Calculated properties

| formula | space group | case | theory | result |
|---|---|---|---|---|
| LiYZnN2 | P3m1 | temperature: 300 | Boltzmann equation in PET-MAD, on a structure that the potential relaxed and DFT didn't | κ$_C$/(κ$_P$ + κ$_C$) at room temperature (phonon BTE, ML potential) 2 %; fractional four-phonon scattering rate Γ$_4$/Γ$_{tot}$ of heat-carrying phonons at room temperature from the Boltzmann transport equation (BTE) using an ML interatomic potential 7 %; κ-weighted median phonon MFP (MLIP, BTE, 300 K) 42.4 nm |
| orthorhombic Li$_2$BeGeO$_4$ | #31 | temperature: 300 | Boltzmann equation in PET-MAD, on a structure that the potential relaxed and DFT didn't | κ$_C$/(κ$_P$ + κ$_C$) at room temperature (phonon BTE, ML potential) 1 %; fractional four-phonon scattering rate Γ$_4$/Γ$_{tot}$ of heat-carrying phonons at room temperature from the Boltzmann transport equation (BTE) using an ML interatomic potential 3 %; κ-weighted median phonon MFP (MLIP, BTE, 300 K) 75.9 nm |
| rhombohedral CaGa$_2$As$_2$ | #166 | temperature: 300, grain: 50 | Boltzmann equation in PET-MAD, on a structure that the potential relaxed and DFT didn't | κ$_C$/(κ$_P$ + κ$_C$) at room temperature (phonon BTE, ML potential) 2 %; fractional four-phonon scattering rate Γ$_4$/Γ$_{tot}$ of heat-carrying phonons at room temperature from the Boltzmann transport equation (BTE) using an ML interatomic potential 7 %; κ-weighted median phonon MFP (MLIP, BTE, 300 K) 26.7 nm; κ$_l$,avg (grain size 50 nm, 300 K, MLIP-BTE) 4.31 W/(m K) |
| orthorhombic KP$_2$N$_3$F$_2$ | #43 | temperature: 300 | Boltzmann equation in PET-MAD, on a structure that the potential relaxed and DFT didn't | κ$_C$/(κ$_P$ + κ$_C$) at room temperature (phonon BTE, ML potential) 17 %; fractional four-phonon scattering rate Γ$_4$/Γ$_{tot}$ of heat-carrying phonons at room temperature from the Boltzmann transport equation (BTE) using an ML interatomic potential 15 %; κ-weighted median phonon MFP (MLIP, BTE, 300 K) 4.8 nm |
| Na3AgHf2O6 | C2/m | temperature: 300 | Boltzmann equation in PET-MAD, on a structure that the potential relaxed and DFT didn't | κ$_C$/(κ$_P$ + κ$_C$) at room temperature (phonon BTE, ML potential) 22 %; fractional four-phonon scattering rate Γ$_4$/Γ$_{tot}$ of heat-carrying phonons at room temperature from the Boltzmann transport equation (BTE) using an ML interatomic potential 17 %; κ-weighted median phonon MFP (MLIP, BTE, 300 K) 6.0 nm |
| orthorhombic digallium trisulfide | #44 | temperature: 300 | Boltzmann equation in PET-MAD, on a structure that the potential relaxed and DFT didn't | κ$_C$/(κ$_P$ + κ$_C$) at room temperature (phonon BTE, ML potential) 0.0 %; fractional four-phonon scattering rate Γ$_4$/Γ$_{tot}$ of heat-carrying phonons at room temperature from the Boltzmann transport equation (BTE) using an ML interatomic potential 9 %; κ-weighted median phonon MFP (MLIP, BTE, 300 K) 70.1 nm |
| tetragonal Ag$_2$BeSiO$_4$ | #82 | temperature: 300 | Boltzmann equation in PET-MAD, on a structure that the potential relaxed and DFT didn't | κ$_C$/(κ$_P$ + κ$_C$) at room temperature (phonon BTE, ML potential) 15 %; fractional four-phonon scattering rate Γ$_4$/Γ$_{tot}$ of heat-carrying phonons at room temperature from the Boltzmann transport equation (BTE) using an ML interatomic potential 22 %; κ-weighted median phonon MFP (MLIP, BTE, 300 K) 2.6 nm |
| NdLuO3 | Pnma | temperature: 300 | Boltzmann equation in PET-OMat, on a structure that the potential relaxed and DFT didn't | κ$_C$/(κ$_P$ + κ$_C$) at room temperature (phonon BTE, ML potential) 20 %; fractional four-phonon scattering rate Γ$_4$/Γ$_{tot}$ of heat-carrying phonons at room temperature from the Boltzmann transport equation (BTE) using an ML interatomic potential 13 %; κ-weighted median phonon MFP (MLIP, BTE, 300 K) 17.9 nm |
| SrAs2O6 | P63/mcm | temperature: 300 | Boltzmann equation in PET-MAD, on a structure that the potential relaxed and DFT didn't | κ$_C$/(κ$_P$ + κ$_C$) at room temperature (phonon BTE, ML potential) 2 %; fractional four-phonon scattering rate Γ$_4$/Γ$_{tot}$ of heat-carrying phonons at room temperature from the Boltzmann transport equation (BTE) using an ML interatomic potential 3 %; κ-weighted median phonon MFP (MLIP, BTE, 300 K) 35.3 nm |
| rhombohedral K$_2$MgNi$_3$O$_8$ | #166 | temperature: 300 | Boltzmann equation in PET-OMat, on a structure that the potential relaxed and DFT didn't | κ$_C$/(κ$_P$ + κ$_C$) at room temperature (phonon BTE, ML potential) 5 %; fractional four-phonon scattering rate Γ$_4$/Γ$_{tot}$ of heat-carrying phonons at room temperature from the Boltzmann transport equation (BTE) using an ML interatomic potential 10 %; κ-weighted median phonon MFP (MLIP, BTE, 300 K) 19.2 nm |
| trigonal CuZn$_3$RhO$_5$ | #156 | temperature: 300 | Boltzmann equation in PET-MAD, on a structure that the potential relaxed and DFT didn't | κ$_C$/(κ$_P$ + κ$_C$) at room temperature (phonon BTE, ML potential) 1 %; fractional four-phonon scattering rate Γ$_4$/Γ$_{tot}$ of heat-carrying phonons at room temperature from the Boltzmann transport equation (BTE) using an ML interatomic potential 9 %; κ-weighted median phonon MFP (MLIP, BTE, 300 K) 59.3 nm |
| hexagonal La$_3$AgSiSe$_7$ | #173 | temperature: 300 | Boltzmann equation in PET-MAD, on a structure that the potential relaxed and DFT didn't | κ$_C$/(κ$_P$ + κ$_C$) at room temperature (phonon BTE, ML potential) 16 %; fractional four-phonon scattering rate Γ$_4$/Γ$_{tot}$ of heat-carrying phonons at room temperature from the Boltzmann transport equation (BTE) using an ML interatomic potential 10 %; κ-weighted median phonon MFP (MLIP, BTE, 300 K) 17.1 nm |
| orthorhombic La$_2$NI$_2$Br | #72 | temperature: 300 | Boltzmann equation in PET-MAD, on a structure that the potential relaxed and DFT didn't | κ$_C$/(κ$_P$ + κ$_C$) at room temperature (phonon BTE, ML potential) 17 %; fractional four-phonon scattering rate Γ$_4$/Γ$_{tot}$ of heat-carrying phonons at room temperature from the Boltzmann transport equation (BTE) using an ML interatomic potential 8 %; κ-weighted median phonon MFP (MLIP, BTE, 300 K) 3.1 nm |
| tetragonal LuSF | #129 | temperature: 300 | Boltzmann equation in PET-MAD, on a structure that the potential relaxed and DFT didn't | κ$_C$/(κ$_P$ + κ$_C$) at room temperature (phonon BTE, ML potential) 5 %; fractional four-phonon scattering rate Γ$_4$/Γ$_{tot}$ of heat-carrying phonons at room temperature from the Boltzmann transport equation (BTE) using an ML interatomic potential 6 %; κ-weighted median phonon MFP (MLIP, BTE, 300 K) 15.9 nm |
| monoclinic CaLa$_2$S$_2$I$_4$ | #12 | temperature: 300 | Boltzmann equation in PET-MAD, on a structure that the potential relaxed and DFT didn't | κ$_C$/(κ$_P$ + κ$_C$) at room temperature (phonon BTE, ML potential) 11 %; fractional four-phonon scattering rate Γ$_4$/Γ$_{tot}$ of heat-carrying phonons at room temperature from the Boltzmann transport equation (BTE) using an ML interatomic potential 11 %; κ-weighted median phonon MFP (MLIP, BTE, 300 K) 7.4 nm |
| monoclinic AcBr$_2$F | #11 | temperature: 300 | Boltzmann equation in PET-MAD, on a structure that the potential relaxed and DFT didn't | κ$_C$/(κ$_P$ + κ$_C$) at room temperature (phonon BTE, ML potential) 6 %; fractional four-phonon scattering rate Γ$_4$/Γ$_{tot}$ of heat-carrying phonons at room temperature from the Boltzmann transport equation (BTE) using an ML interatomic potential 8 %; κ-weighted median phonon MFP (MLIP, BTE, 300 K) 17.9 nm |